Simulation summary

H interstitial defect in the vicinity of the monoclinic HfO2(001)/a-SiO2 interface, 4.7 Å beyond interface 1 into m-HfO2, bonded neighbors 1 O at defect charge +1 and 3 Hf at defect charge -1 | TASK (remark: one site in one model; the same calculation in HSE06 missed its lab check) | +1/-1 transition energy with respect to the valence-band top of monoclinic HfO2 3.55 eV
dissociative electron attachment to gas-phase RhCl(OH) forming OH⁻ and RhCl | r2SCAN-D4//ωB97X-D3(BJ) (remark: not checked against measurements) | 0 K thermochemical threshold energy 1.59 eV
missing N atom at the 180° domain boundary on (21-30) in wurtzite-phase AlN, IDB* structure, kink-kink separation 2.5 cells, kink-mediated wall motion using the existing kinks, defect charge state q = +1, areal density 1/(82 Å²) on the wall | r2SCAN+rVV10 (remark: not checked against measurements) | pristine-wall migration barrier for the same area of wall 1.025 eV
reaction SiCH3* → CH3* + Si* on Si-terminated C49-TiSi2(021) (axes a < c < b) | RPBE//rev-vdW-DF2 | forward activation barrier from the adsorbed reactant 1.60 eV
Ag (Fm-3m, cubic), S interstitial | RPBE + defect scattering theory | residual resistivity per atomic percent in the dilute limit 9.77 μΩ cm per at.%
am-InGaZnO4, O atom (of a hydroxyl; neighbours Zn at 2.08 Å (which has 4 O), Ga at 2.13 Å (5 O), In at 2.18 Å (5 O); H at 0.974 Å; 0.97 Å from the defect) at interstitial H (charge +1; as a hydroxyl; nearest metals Zn at 2.5 Å, Ga at 2.5 Å, In at 2.6 Å, In at 3.4 Å and In at 3.4 Å) | LAK with a full core hole on r2SCAN geometries (remark: such values missed their lab check; a learned potential made the glass) | O K-edge absorption onset shift relative to the same atom without the defect 2.24 eV | change in oxygen K-edge X-ray absorption centroid energy from that of the same atom without the defect 0.37 eV
Al (Fm-3m, cubic), impurity-diffusion jump of one rhodium atom into a neighboring aluminum vacancy, jump vector (0, 0.5, 0.5) in fractional coordinates, jump length 2.83 Å | r2SCAN + a wind-force scattering model (remark: this method missed its lab check) | wind effective valence times resistivity, K, with the current parallel to the atomic jump (negative sign for a wind force along the electron flow) -502 μΩ-cm
amorphous WO3 with 4.1 OH/nm² (model of the native oxide on W), reaction C2H3O2* + H2O → AcOH + OH* at a full inhibitor layer of acetic acid (bound by AcOH + OH* → C2H3O2* + H2O; 3.4 per nm²), cell footprint 1.46 nm², gas pressure set to 10 Pa | transition-state theory on r2SCAN+rVV10 (remark: this method missed its lab check on layers' densities and losses; a higher saddle may lie on the way; one patch of a glass that a learned potential made; other bonds change too; the loss may only thin the layer) | log10 of the net rate per site in s⁻¹ at 150 °C, ignoring competing reactions -10.4 | log10 of the net rate per site in s⁻¹ at 250 °C, ignoring competing reactions -8.3 | log10 of the net rate per site in s⁻¹ at 350 °C, ignoring competing reactions -6.9 | log10 of the net rate per site in s⁻¹ at 450 °C, ignoring competing reactions -5.8
HfO2, recoiling O atom, monoclinic baddeleyite structure, axes a < b < c, β = 99°, bonded to 4 Hf, 192-atom cell at 0 K, kicked about 3° off [-100], 43° from pointing at a bonded neighbour, on a line that passes 1.2 Å from the O atom 2.2 Å ahead, one trajectory after a recoil of 20.6 eV | RPBE on r2SCAN geometries (remark: not checked against measurements; may be off, as a trajectory didn't conserve energy well) | trajectory's peak potential energy above that of the defect-free crystal 13.80 eV
dissociation of adsorbed TaHI4 into TaI4* and H* on Al-terminated Al3Ta(110) | harmonic transition-state theory on optB88-vdW//rev-vdW-DF2 (remark: the same calculation in rev-vdW-DF2 missed its lab check on barriers) | log10 kf(200 °C) in s⁻¹ 7.9 | log10 kf(300 °C) in s⁻¹ 8.7 | log10 kf(400 °C) in s⁻¹ 9.3 | log10 kb (s⁻¹ per site, unit coverages) at 300 °C 10.0
gaseous GeH(OMe), name: hydrido(methoxo)germanium | ωB97M-V without VV10//ωB97X-D3(BJ) (remark: not checked against measurements) | static isotropic electronic polarizability α_iso 7.69 Å3
amorphous InGaO_x (In/Ga = 3/1), O atom (bonded to 3 In and 1 Ga; 3.01 Å from the defect) at interstitial H (charge +1; as a hydroxyl; nearest metals In at 2.5 Å, In at 2.7 Å, In at 2.7 Å, Ga at 2.8 Å and Ga at 2.9 Å) | r2SCAN (remark: not checked against measurements; a learned potential made the glass; includes a lasting rearrangement of the glass; without the cell's charged background, about 0.2 eV higher per unit of positive charge; with the core hole its sign may differ) | initial-state oxygen 1s core-electron binding energy minus its mean value in the film without defects -0.32 eV | O 1s binding energy shift in the initial-state approximation, relative to the same atom without the defect 0.16 eV
amorphous Al2O3 with 7.2 OH per nm², reaction CHO2* + H* → H2 + CO2* at a full inhibitor layer of HCOOH (bound by HCOOH + OH* → CHO2* + H2O; 4.5 per nm²), 1.11 nm² cell | r2SCAN+rVV10 (remark: this method missed its lab check on layers' densities and losses; a product that is written as adsorbed lies loose; one patch of a glass that a learned potential made; other bonds change too; the gaseous product is hardly bound there; the initial surface has a lower form; the slab has a lower form) | ΔE_rxn to the adsorbed products 1.07 eV
interstitial Ga atom in porous organosilicate glass (SiCOH) with two methyls per three Si atoms, total cell charge +1, mean over cells of the lowest-energy site | r2SCAN (remark: this method missed its lab check; the glass is a bond-switching model) | first-neighbour distance of the Ga atom 2.30 Å
gaseous [InMe2(OAc)]2 | PBE0-D3(BJ) | d(In-C), centre to ligand 2.131 Å | minimum In-O distance from the central atom to a ligand 2.162 Å | longest In-O bond length, centre to ligand 2.534 Å | IAO net atomic charge on the central indium atom 1.09 e | q_Bader(In), central atom 1.49 e | r(M···M) between the two central atoms 3.984 Å
CuAl2 (I4/mcm), dissolved Co, rich limits set by the pure elements or spontaneous vacancies, ignoring other compounds | optB86b-vdW on r2SCAN geometries (remark: the same calculation in r2SCAN missed its lab check; this route is in doubt) | activation energy for Al-vacancy-mediated diffusion at equilibrium under Cu-rich conditions, referenced to the most stable site 3.07 eV | activation energy for Al-vacancy-mediated diffusion at equilibrium under Al-rich conditions, referenced to the most stable site 4.03 eV
Br⁻ + WCl4⁺ ion-pair channel of gas-phase WCl4Br under electron impact | PBE0-D3(BJ)//ωB97X-D3(BJ) (remark: not checked against measurements) | 0 K thermochemical threshold energy 7.01 eV
Sc2O3 in non-crystalline form, reaction Sc-O + H2O → Sc-OH + H-O of one molecule with one Sc-O bond, local geometry of one bond selected for a low transition state: length 2.02 Å, Sc–O–Sc angles involving it 98° and 123°, 6 O nearest neighbours at the attacked Sc, 3 Sc at the leaving O | PBE0-D3(BJ) on r2SCAN+rVV10 geometries (remark: not checked against measurements; a learned potential made the glass; other bonds change too; the search is unsure in glasses with a metal) | E(pre-reaction complex) − E(empty glass) − E(free molecule) -0.11 eV
SiN* + * → N* + Si* on Al-terminated Al3Ti(110), with * a surface site | rev-vdW-DF2 (remark: this method missed its lab check) | forward activation barrier from the adsorbed reactant 0.50 eV
borophosphosilicate glass with three B and two P to 14 Si (modelled as Si28B6P4O75), reaction Si-O + H2O → Si-OH + H-O of one molecule with one Si-O bond, at one 1.65 Å bond picked for a low product, with the attacked Si bonded to 4 O, and the leaving O to 1 P and 1 Si at an angle of 137° to the bond | transition-state theory on r2SCAN+rVV10 (remark: not checked against measurements; the glass is a bond-switching model; rough, as the saddle's unstable mode wasn't resolved; no tunnelling or back reaction) | log10 of the frequency factor in s⁻¹ at 900 °C, zero-point term included 12.1
the gas-phase dissociative electron attachment e⁻ + MoCl3I → MoCl3⁻ + I | PBE0-D3(BJ)//ωB97X-D3(BJ) (remark: not checked against measurements) | 0 K thermochemical threshold energy -0.20 eV
nitrided SiO2 on 4H-SiC(11-20), C atom (bonded to 1 H at 1.08 Å and 3 Si at 1.85 to 1.89 Å; bonded to the added H; 2.2 Å into the 4H-SiC from the interface) at a Si vacancy with added 4 H (charge 0; 1.9 Å into the 4H-SiC from the interface) in a stack | HSE06 ΔSCF (remark: atoms' shifts narrowly missed their lab check; one small model of the interface) | EB(C 1s, with defect) − EB(C 1s, same atom without defect) -0.05 eV
amorphous mixed oxide of indium, gallium and zinc in the atomic proportions 1:1:2, Zn atom (bonded to 4 O at 1.91 to 2.04 Å), pristine, quenched model 5 | r2SCAN (remark: such values missed their lab check; a learned potential made the glass) | ⁶⁷Zn quadrupole coupling constant (C_Q) -13.0 MHz | quadrupolar asymmetry 0.25
Si(100) (2×1) reconstructed surface with every dimer atom capped by one H, 3-hexyne adsorbed, 1.18 nm² surface unit cell | transition-state theory on optB88-vdW//r2SCAN+rVV10 (remark: not checked against measurements) | 150 °C rate constant for desorption as the intact molecule, as log10(k/s⁻¹) 11.4 | 250 °C rate constant for desorption as the intact molecule, as log10(k/s⁻¹) 12.4 | 350 °C rate constant for desorption as the intact molecule, as log10(k/s⁻¹) 13.0